Computed values

monoclinic HfZr2TiSi8 (Cm), shear strain of +2.25% between the [001] and [010] directions
functional: PET-MAD-S 1.6 (machine-learned potential)
energy relative to the unstrained cell: 2.670 meV/atom
shear stress: 2.409 GPa

ZnSe, ε_biax = +1.5% in the (001) plane
functional: MACE-MPA-0 (machine-learned potential)
energy relative to the unstrained cell: 2.213 meV/atom
mean in-plane stress, positive in tension: 0.977 GPa

orthorhombic TaNb2N3 (Amm2), ε_[100] = -1%, uniaxial
functional: MACE-MPA-0 (machine-learned potential)
energy relative to the unstrained cell: 1.486 meV/atom
uniaxial stress, positive in tension: -4.356 GPa

cubic perovskite CsCdF3 (Pm-3m), +2% strain along the [110] axis, no transverse cell relaxation
functional: PET-MAD-S 1.6+D3(BJ) (machine-learned potential)
energy relative to the unstrained cell: 2.064 meV/atom
uniaxial stress, positive in tension: 1.839 GPa

Zn2Te3O8 (C2/c), +3% biaxial strain in the (001) plane, other dimensions held
functional: PET-OMat-S (machine-learned potential)
energy relative to the unstrained cell: 8.291 meV/atom
mean in-plane stress, positive in tension: 2.611 GPa

hexagonal Zn5C2Te (P-62m), ε_biax = -3% in the (0001) plane
functional: PBE+D3
energy relative to the unstrained cell: 16.74 meV/atom
mean in-plane stress, positive in tension: -5.670 GPa

tetragonal ScInAl2N4 (I-4), ε_biax = +2% in the (001) plane
functional: PBE
energy relative to the unstrained cell: 4.996 meV/atom
mean in-plane stress, positive in tension: 3.086 GPa

trigonal CdZn5S6 (P3m1), +3% biaxial strain parallel to (0001), zero out-of-plane strain
functional: MACE-MPA-0 (machine-learned potential)
energy relative to the unstrained cell: 16.56 meV/atom
mean in-plane stress, positive in tension: 3.873 GPa